Calculations on BaSi2 (P6/mmm, No. 191) with r2SCAN, for the best-conducting or the mean polarisation yield an energy of the lowest-lying plasmon mode for the most conducting or the mean polarization of 2.32 eV.

With PBE, for the best-conducting or the mean polarisation, we obtain for SnNbS2 (R-3m, No. 166) (wavelength: 633, thickness: 10) an energy of the lowest-lying plasmon mode for the most conducting or the mean polarization of 19.13 eV.

With PBE, for the best-conducting or the mean polarisation, we obtain for LiMg2In (Fm-3m, No. 225) (wavelength: 250, thickness: 10) an energy of the lowest-lying plasmon mode for the most conducting or the mean polarization of 10.71 eV.

Calculations on Lu7Pd2Te2 (Imm2, No. 44) with r2SCAN, for the best-conducting or the mean polarisation yield an energy of the lowest-lying plasmon mode for the most conducting or the mean polarization of 14.92 eV.

Calculations on BaTl2 (P6_3/mmc, No. 194) with r2SCAN+rVV10, for the best-conducting or the mean polarisation (remark: above a zero of ε1 at 0.35 eV that is too damped to count) yield an energy of the lowest-lying plasmon mode for the most conducting or the mean polarization of 8.69 eV.

Calculations on Li2PbSn2 (P4/mmm) with r2SCAN, for the best-conducting or the mean polarisation yield an energy of the lowest-lying plasmon mode for the most conducting or the mean polarization of 13.01 eV.

With r2SCAN+D4, for the best-conducting or the mean polarisation, we obtain for LuGeTe4 (Cmcm) an energy of the lowest-lying plasmon mode for the most conducting or the mean polarization of 2.30 eV.

With r2SCAN+rVV10, for the best-conducting or the mean polarisation, we obtain for Ba2Sb (I4/mmm, No. 139) (remark: above a zero of ε1 at 0.91 eV that is too damped to count) an energy of the lowest-lying plasmon mode for the most conducting or the mean polarization of 9.01 eV.